B8 magnesium telluride, substitutional chlorine impurity at the tellurium site (Cl$_{\mathrm{Te}}$), 1 out of 36 by PBEsol => theoretical max. energy gap near E$_{F}$ 0.946 eV, theoretical occupied-unoccupied gap 0.000 eV; vs experiment: undoped MgTe (phase not stated): band gap 3.49 eV
tetragonal Cu1 Te4 Ti2 in I4$_{1}$/amd, No. 141, substitutional tin impurity at the titanium site (Sn$_{\mathrm{Ti}}$), 1 out of 8 by r²SCAN => substitutional energy 1.71 eV
monoclinic C5 Ta2 W1 Zr2 in C2/m, No. 12, substitutional boron impurity at the carbon site (B$_{\mathrm{C}}$) (next to 3 Ta and 3 Zr), 1 out of 15 by r²SCAN => substitutional energy 0.60 eV
Al2PAs in P-6m2 by vdW-DF-C09 => N(E) within ~0.4 eV of E$_{F}$ 0.208 states/eV per atom
LaGa3 in P63/mmc, Si substituting for Ga, 1 in 18 by rMS-RPBEl (remark: doubtful: it includes the strain energy of another functional's geometry) => substitutional energy 0.34 eV
triclinic Al7 Co3 Mo1 Ta1 in P1, No. 1, substitutional silicon impurity at the aluminum site (Si$_{\mathrm{Al}}$) (next to 10 Al, 1 Mo and 1 Ta), 1 out of 21 by HSE06 => substitutional energy 0.16 eV
cubic Ag4 Pd1 Sr1 in F-43m, No. 216, substitutional lanthanum impurity at the strontium site (La$_{\mathrm{Sr}}$), 1 out of 4 by TPSS (remark: doubtful: it includes the strain energy of another functional's geometry) => substitutional energy -0.74 eV
hexagonal Co1 Cu2 Ni1 in P-6m2, No. 187 by EAM (force field) => c$_{44}$ 47.90 GPa, isotropic Poisson ratio (VRH) 0.294, polycrystalline longitudinal elastic wave velocity v$_{l}$ 4.950 km s⁻¹, speed of sound (shear waves, polycrystal) 2.675 km s⁻¹, θ$_{D}$^el 393.7 K
rhombohedral scandium monoxide in R-3m, No. 166, substitutional tantalum impurity at the scandium site (Ta$_{\mathrm{Sc}}$) (6-fold site), 12.5% Ta-doped by r²SCAN => a-axis length 3.308 angstrom, cell length c 17.89 angstrom, average bond length at the dopant site (6 nearest neighbors) 2.081 angstrom, relative change in volume per atom -0.651 %
orthorhombic Pd1 Sb1 Zr1 in Pnma, No. 62 by HISS => theoretical VBM–CBM gap 0.00 eV
CoCl3 in P-31m, sheet, 4 layers by r²SCAN => electron affinity χ 5.46 eV
Ni4 Pd1, (100) film, parent-cubic {211} orientation, with a thickness of about 7 Å by PBEsol+SOC => N(E) within ~0.2 eV of E$_{F}$ 1.737 states/eV per atom, maximum atom-resolved spin moment 0.746 Bohr magnetons, magnitude of the largest atomic orbital magnetic moment 0.098 Bohr magnetons